Computed values

When LaPd5Sn2 (space group Immm) is calculated with r²SCAN, the ⟨q_Bader⟩(La) is 1.56 e, the ⟨q_Bader⟩(Pd) is -0.56 e and the ⟨q_Bader⟩(Sn) is 0.62 e. When ScRhAl (space group Pnma) is calculated with r²SCAN, the ⟨q_Bader⟩(Sc) is 1.57 e, the ⟨q_Bader⟩(Rh) is -2.98 e and the ⟨q_Bader⟩(Al) is 1.41 e. When Ni5O8 (space group R-3m) is calculated with r2SCAN+U, the ⟨q_Bader⟩(Ni) is 1.46 e and the ⟨q_Bader⟩(O) is -0.91 e. We ran r²SCAN on Ti6SnN (space group R-3m) and found that its ⟨q_Bader⟩(Ti) is 0.64 e, its ⟨q_Bader⟩(Sn) is -1.74 e and its ⟨q_Bader⟩(N) is -2.11 e. When La4P2SeBr (space group P2/m) is calculated with r2SCAN+rVV10, the ⟨q_Bader⟩(La) is 1.55 e, the ⟨q_Bader⟩(P) is -1.92 e, the ⟨q_Bader⟩(Se) is -1.45 e and the ⟨q_Bader⟩(Br) is -0.90 e. When AgTe2Cl (space group P2_1/c) is calculated with r2SCAN+rVV10, the ⟨q_Bader⟩(Ag) is 0.35 e, the ⟨q_Bader⟩(Te) is 0.14 e and the ⟨q_Bader⟩(Cl) is -0.64 e. When YbSnI4 (space group P2/m) is calculated with r2SCAN+rVV10, the ⟨q_Bader⟩(Yb) is 1.49 e, the ⟨q_Bader⟩(Sn) is 0.95 e and the ⟨q_Bader⟩(I) is -0.61 e. We ran r²SCAN on Zn3Sb2 (space group P-421m) and found that its ⟨q_Bader⟩(Zn) is 0.34 e and its ⟨q_Bader⟩(Sb) is -0.51 e. When Ag3PuCl2F6 (space group C2/m) is calculated with r2SCAN+U, the ⟨q_Bader⟩(Ag) is 0.72 e, the ⟨q_Bader⟩(Pu) is 2.91 e, the ⟨q_Bader⟩(Cl) is -0.54 e and the ⟨q_Bader⟩(F) is -0.66 e. We ran r²SCAN on Co10GeB3 (space group Fm-3m) and found that its ⟨q_Bader⟩(Co) is 0.12 e, its ⟨q_Bader⟩(Ge) is 0.26 e and its ⟨q_Bader⟩(B) is -0.48 e. When Sr2Pt4InGe3 (space group P-4m2) is calculated with r²SCAN, the ⟨q_Bader⟩(Sr) is 1.44 e, the ⟨q_Bader⟩(Pt) is -1.07 e, the ⟨q_Bader⟩(In) is 0.60 e and the ⟨q_Bader⟩(Ge) is 0.27 e. We ran r²SCAN on filled skutterudite CeFe4Sb12 and found that its ⟨q_Bader⟩(Ce) is 1.47 e, its ⟨q_Bader⟩(Fe) is -0.09 e and its ⟨q_Bader⟩(Sb) is -0.09 e.